Computed values

Hf6PdSn (Pm-3)
functional: DFT (r2SCAN)
heat of formation: -0.3 eV atom⁻¹

Mg$_{30}$MnFeO$_{32}$ (Pmmm)
functional: r²SCAN+U shifted to the HSE06 gap
static index of refraction (electronic only): 1.73
ε$_{∞}$: 3.00
optical constant n at 589 nm: 1.75
long-wavelength refractive-index anisotropy: 0.001
birefringence value (Δn) at λ = 589 nm: 0.002
Abbe number (ν$_{d}$): 55